{"compound": "Mn3TaGe2C2", "space_group": "P3m1, No. 156", "method": "SevenNet-l3i5 (machine-learned potential)", "min. optical phonon freq. at Γ (imag. as negative) [1/cm]": 59.77}
{"compound": "BiInO3", "space_group": "R3c", "method": "LAK", "computed smallest valence-to-conduction band gap at the same k-point [eV]": 3.853}
{"compound": "rock salt ZnO", "space_group": "Fm-3m, No. 225", "system": "-0.75% uniaxial strain along [001]", "method": "hybrid DFT (HSE06)", "computed smallest valence-to-conduction band gap at the same k-point [eV]": 3.733, "observed": "unstrained ZnO (P63mc): band gap = 3.4 eV (0 K)"}
{"compound": "NbAlO4", "space_group": "I-4m2, No. 119", "system": "+1% biaxial strain in the (001) plane", "method": "PET-OMat-S (machine-learned potential)", "cell volume per atom [Å³/atom]": 12.0}